crystal & symmetry & theory & remark & result \\
\hline
CsIrCl$_{6}$ & R-3m & r²SCAN & - & mean spins with what they induce (Ir) 1.98 μB \\
CuCr3(PO4)4 & Pm & r2SCAN+U & - & mean spins with what they induce (Cu) 1 μB \\
LaScMg2 & P4/mmm & r²SCAN & - & mean spins with what they induce (La) 0.33 μB; mean spins with what they induce (Sc) 0.32 μB \\
Nd$_{2}$Mo$_{2}$O$_{7}$ & I4$_{1}$/a & r2SCAN+U & - & mean spins with what they induce (Mo) 2 μB \\
CaFeO2 & P-421m & r²SCAN & - & mean spins with what they induce (Fe) 3.84 μB \\
Mn$_{2}$VO$_{6}$ & P4$_{2}$/mnm & r2SCAN+U & - & mean spins with what they induce (Mn) 3 μB; mean spins with what they induce (V) 1 μB \\
CeCu6O8Br & Fm-3m & r²SCAN & - & mean spins with what they induce (Cu) 0.65 μB \\
BaTcF$_{6}$ & R-3 & r²SCAN & - & mean spins with what they induce (Tc) 3 μB \\
FeOF & Pnma & r²SCAN & - & mean spins with what they induce (Fe) 4.69 μB \\
C$_{6}$H$_{8}$CoO$_{4}$ & C2/c & r2SCAN+rVV10 & - & mean spins with what they induce (Co) 3 μB \\
CaMn2O4 & Fddd & r²SCAN & - & mean spins with what they induce (Mn) 3.92 μB \\
Tb3FeGaS7 & P63 & r²SCAN & - & mean spins with what they induce (Fe) 3.88 μB \\
CuAuO$_{2}$ & R-3m & r²SCAN & - & mean spins with what they induce (Cu) 1.65 μB \\
Cs3RuF6 & C2/m & r²SCAN & - & mean spins with what they induce (Ru) 1 μB \\
CaMnInCl$_{5}$ & C2/c & r2SCAN+U+rVV10 & - & mean spins with what they induce (Mn) 5 μB \\
SrCaMnWO$_{6}$ & F-43m & r2SCAN+U & - & mean spins with what they induce (Mn) 5 μB \\
VMoMnFeAl & R3m & r²SCAN & - & mean spins with what they induce (V) 1.03 μB; mean spins with what they induce (Mn) 2.88 μB; mean spins with what they induce (Fe) 2.45 μB \\
Ag$_{2}$FeGeS$_{4}$ & I-4 & r²SCAN & - & mean spins with what they induce (Fe) 4 μB \\
Cs$_{2}$KNiF$_{6}$ & I4/mmm & r2SCAN+U & - & mean spins with what they induce (Ni) 1 μB \\
Ac2MgFeO6 & C2/m & r2SCAN+U & - & mean spins with what they induce (Fe) 4 μB \\
ZnCr$_{2}$O$_{4}$ & Fd-3m & r2SCAN+U & - & mean spins with what they induce (Cr) 3 μB \\
Au(AsF6)2 & P-1 & r2SCAN+rVV10 & - & mean spins with what they induce (Au) 1 μB \\
SrAg$_{3}$Co$_{4}$O$_{12}$ & Im-3 & r²SCAN & - & mean spins with what they induce (Co) 1.74 μB \\
TcOCl2 & C2/m & r²SCAN & With all its spins parallel, the crystal lies 16 meV per spin above this order in r2SCAN+rVV10, which is far less than in the model. So its spins don't follow the model, and none of these values can be relied on & mean spins with what they induce (Tc) 1.03 μB \\